DFT results

With RPBE, we obtain for GeSnO₃ [Amm2] (remark: doubtful: it includes the strain energy of another functional's geometry) a formation energy of -1.06 eV per atom.
Calculations on Ag₂MnSnS₄ [I4̄2m] with MACE-MPA-0 (machine-learned potential) yield a formation energy of -0.35 eV per atom.
With DFT-PBE, we obtain for MgSiO₃ [Cm] a formation energy of -2.47 eV per atom. Experiment gives MgSiO3 (enstatite, Pbca) a formation enthalpy of -3.2129 eV/atom (298 K).
Calculations on spinel MgIn₂O₄ [Fd3̄m] with MACE-MPA-0 (machine-learned potential) yield a formation energy of -2.03 eV per atom.
Calculations on a 2D slab of Bi₂InSbS₆ with PET-OMAD-S (machine-learned potential) yield a formation energy of -0.39 eV per atom.
Calculations on ScSbSe₃ [R3m] with DFT (LDA) yield a formation energy of -0.98 eV per atom.
Calculations on HfZrN2 [P-6m2] with r2SCAN+rVV10 (remark: doubtful: it includes the strain energy of another functional's geometry) yield a formation energy of -2.04 eV per atom.
With DFT-PBEsol, we obtain for NaSbO3 [P4/mbm] a formation energy of -1.63 eV per atom.
Calculations on zinc blende TaC with DFT-PBEsol yield a formation energy of -0.07 eV per atom. As measured, TaC (phase not stated) has a formation enthalpy of -144.1 kJ/mol (single crystal, 298.15 K, extrapolated to x = 1 from TaC_x data, oxygen bomb calorimetry).
Calculations on PtSn4-type IrSn₄ with DFT-PBE yield a formation energy of -0.19 eV per atom.
Calculations on Hf₅S₂Se₈ [P3̄m1] with DFT (LDA) (remark: doubtful: it includes the strain energy of another functional's geometry) yield a formation energy of -1.39 eV per atom.
With DFT-PBE, we obtain for InGaSb2 [P3m1] a formation energy of -0.11 eV per atom.